First-principles data

compound; system; functional; remark; result
ClF3 adsorbed on Ir(111)-(2×2)-O with 0.25 ML O in fcc hollows; associative (non-dissociative) adsorption at 0.98 nm⁻²; r2SCAN+rVV10; "partly dissociated, with a bond stretched by over 18%; at best metastable, as a reacted form is lower in r2SCAN+rVV10"; "shortest adsorbate–surface F–Ir distance 2.06 Å; largest change in Cl–F bond distance upon adsorption 0.427 Å"
HF adsorbed on bare IrO2(110); coverage 0.83 per nm², reacted: split into F (on Ir) and H (on O), 1 F-H bond opened; RPBE; the thin slab distorts; shortest adsorbate–surface F–Ir distance 1.96 Å